Nb7Ge3 (I4/mcm); DFT (r2SCAN); total magnetic moment per atom 0.00 μ_B/atom
Ba2AgAu6 (Cmcm); DFT (r2SCAN); total magnetic moment per atom 0.00 μ_B/atom
Y3NiO6 (P-1); r²SCAN+U; total magnetic moment per atom 0.00 μ_B/atom
MnTc2O6 (P-31m); DFT (r2SCAN); total magnetic moment per atom 0.00 μ_B/atom
CuMgSiO4 (P42/m); r²SCAN+U; total magnetic moment per atom 0.14 μ_B/atom
MnWO4(SeO3) (P21/c); r²SCAN+U+rVV10 (remark: the magnetic order is undecided); total magnetic moment per atom 0.30 μ_B/atom
Al2GeSb2 (P63/mmc); r²SCAN+rVV10; total magnetic moment per atom 0.00 μ_B/atom
Ge3As2Se3 (P21); r²SCAN+rVV10; total magnetic moment per atom 0.00 μ_B/atom
SrGePN3 (P212121); DFT (r2SCAN); total magnetic moment per atom 0.00 μ_B/atom
MnCoBe4 (P63mc); DFT (r2SCAN); total magnetic moment per atom 0.67 μ_B/atom
Cr2Ge3O10 (Cm); r²SCAN+rVV10; total magnetic moment per atom 0.27 μ_B/atom
Fe3ScO6 (R32); hybrid DFT (HSE06); total magnetic moment per atom 0.00 μ_B/atom
InIrO (P-1); DFT (r2SCAN) (remark: the magnetic order is undecided); total magnetic moment per atom 0.02 μ_B/atom
ScTi3N5 (Pbam); DFT (r2SCAN); total magnetic moment per atom 0.00 μ_B/atom
SbSe (P-3m1); r²SCAN+D4; total magnetic moment per atom 0.00 μ_B/atom
LaGeO2(PO4) (P-421m); r²SCAN+rVV10; total magnetic moment per atom 0.00 μ_B/atom